Relaxed structures from a DFT study of the aqueous cleavage of the Si-N bond of Si(CH3)2(NH2)-NHSiH3 (a cluster model of SiCN) by two HF; 3 further explicit waters, its parts already together

They can include metastable forms and fragments. Learned potentials proposed many of the starting structures.

The reactants' complex (2 C, 2 F, 20 H, 2 N, 3 O and 2 Si atoms, singlet), relaxed in B3LYP-D4 in a continuum of water:
31
pbc="F F F"
C 1.036 1.936 1.996
Si 1.117 1.098 0.351
C 2.499 1.617 -0.759
N -0.42 1.665 -0.511
N 0.99 -0.602 0.472
Si 1.652 -1.868 -0.506
F -2.739 -1.27 -1.368
F -1.853 -2.989 -0.123
O -0.984 0.102 -2.835
O -1.335 -1.588 2.135
O -2.678 0.464 0.743
H 0.958 3.029 1.877
H 0.161 1.586 2.568
H 1.942 1.714 2.583
H 2.415 1.149 -1.754
H 2.485 2.711 -0.894
H 3.472 1.336 -0.326
H -0.529 1.209 -1.446
H -0.464 2.681 -0.649
H 0.314 -0.932 1.171
H 0.946 -2.049 -1.803
H 3.071 -1.571 -0.821
H 1.566 -3.139 0.254
H -2.818 -0.107 -0.046
H -2.265 -2.199 -0.723
H -0.25 -0.496 -3.041
H -1.631 -0.456 -2.336
H -1.583 -2.027 2.962
H -1.541 -2.23 1.418
H -2.261 -0.15 1.386
H -1.274 1.376 0.023

The products' complex (2 C, 2 F, 20 H, 2 N, 3 O and 2 Si atoms, singlet), relaxed in B3LYP-D4 in a continuum of water:
31
pbc="F F F"
C 1.54 3.157 -1.426
Si 0.402 1.825 -0.787
C 0.731 -0.005 -0.946
N -0.534 1.776 -2.629
N -0.276 -3.24 0.581
Si 1.166 -3.405 1.545
F 0.934 1.947 0.865
F -1.118 2.287 -0.275
O -1.938 -1.27 1.806
O -0.039 0.446 2.916
O -3.177 0.277 -0.109
H 0.988 4.111 -1.493
H 2.403 3.312 -0.762
H 1.909 2.923 -2.437
H -0.221 -0.555 -0.864
H 1.407 -0.376 -0.162
H 1.164 -0.245 -1.929
H 0.098 1.486 -3.382
H -1.324 1.124 -2.64
H -0.154 -2.824 -0.344
H 2.239 -4.228 0.921
H 0.771 -4.042 2.824
H 1.712 -2.05 1.796
H -0.838 -4.088 0.477
H -1.388 -1.975 1.376
H 0.339 0.981 2.185
H -0.909 2.692 -2.896
H -2.566 1.026 -0.21
H 0.697 -0.107 3.221
H -1.278 -0.662 2.212
H -2.739 -0.297 0.566

An intermediate (2 C, 2 F, 20 H, 2 N, 3 O and 2 Si atoms, singlet), relaxed in B3LYP-D4 in a continuum of water:
31
pbc="F F F"
C -0.821 0.013 -1.645
Si -0.768 0.904 0.008
C -2.001 2.28 0.327
N 0.508 2.285 -0.875
N 0.514 0.608 1.192
Si 0.244 -0.159 2.732
F -1.724 -0.355 0.841
F 2.909 0.629 -1.877
O 2.365 -1.016 -0.208
O -1.386 -2.973 0.243
O 0.991 -3.16 -1.104
H -1.078 0.72 -2.451
H 0.164 -0.414 -1.891
H -1.557 -0.803 -1.658
H -2.944 1.905 0.749
H -2.232 2.823 -0.605
H -1.578 3.013 1.035
H 0.052 2.743 -1.67
H 0.8 3.035 -0.241
H 1.246 1.318 1.243
H 0.085 -1.627 2.608
H 1.464 0.099 3.544
H -0.916 0.378 3.488
H -1.322 -3.443 1.088
H 1.364 1.849 -1.242
H 2.686 -0.106 -1.19
H 1.688 -0.528 0.332
H 0.775 -3.08 -2.046
H -1.526 -2.031 0.488
H 0.119 -3.103 -0.636
H 1.881 -1.805 -0.578

An intermediate (2 C, 2 F, 20 H, 2 N, 3 O and 2 Si atoms, singlet), relaxed in B3LYP-D4 in a continuum of water:
31
pbc="F F F"
C -1.167 -1.088 -0.096
Si 0.472 -0.688 0.704
C 0.869 -1.347 2.401
N 1.364 -2.206 -0.22
N -0.195 1.097 1.344
Si 0.984 2.249 2.045
F 1.634 0.223 -0.059
F -1.094 2.277 -0.899
O 0.265 1.267 -2.831
O 0.951 -1.381 -3.013
O -3.572 1.519 -0.992
H -2.009 -0.711 0.505
H -1.228 -0.616 -1.089
H -1.294 -2.173 -0.232
H 0.671 -2.43 2.442
H 0.287 -0.858 3.196
H 1.939 -1.2 2.624
H 1.292 -2.061 -1.244
H 0.939 -3.113 -0.006
H 0.654 -0.439 -2.935
H 1.591 3.006 0.932
H 0.262 3.165 2.958
H 2.011 1.499 2.796
H -0.975 0.933 1.989
H -2.616 1.804 -0.959
H -0.137 1.607 -3.643
H -0.28 1.656 -2.081
H 0.188 -1.85 -3.383
H -0.616 1.561 0.493
H 2.36 -2.282 0.007
H -3.55 0.581 -0.753
